Q: What does DD-PBE0 give for interstitial O in amorphous In-Ga-Zn oxide (In:Ga:Zn = 2:3:1) (at a site where it rests at charge 0 as a peroxide ion, with O bonded to Ga at 1.90 Å, In at 2.16 Å, and O bonded to Ga at 1.94 Å, Zn at 2.18 Å, Fermi level at the conduction band minimum, against ½O2) (remark: a learned potential made the glass; not checked against measurements, and a related check on crystals missed; a single hole may be bound too weakly; one site in one model; includes a lasting rearrangement of the glass)?
A: The E_f (q = -1) is -0.36 eV.

Task: estimate the ωB97M-V/C-PCM//B3LYP-D4 result for the HF-mediated scission of the Si–O bond of Si(CH2OH)(OH)2-OSiH3, a cluster model of a low-κ film or a silane monolayer, in water (plus 3 explicit H2O, etchant conc. 1 M, proceeding associatively) (remark: this method missed its lab check).
Answer: Gibbs energy change ΔG for forming the prereaction complex from the separated reactants at 25 °C 17.6 kJ mol⁻¹, ΔG of TS1 for Si-F bond formation at 25 °C with respect to the separate reactants 63.5 kJ mol⁻¹, free-energy difference at 25 °C (first intermediate, an adduct, minus separated reactants) 46.3 kJ mol⁻¹, Gibbs energy ΔG at 25 °C of transition state 2 (2 hydrogen transfers) referenced to infinitely separated reactants 43.6 kJ mol⁻¹, second-intermediate free energy referenced to the free reactants (adduct, 25 °C) 35.3 kJ mol⁻¹ and ΔG(TS3, Si–O cleavage) vs. separated reactants at 25 °C 41.8 kJ mol⁻¹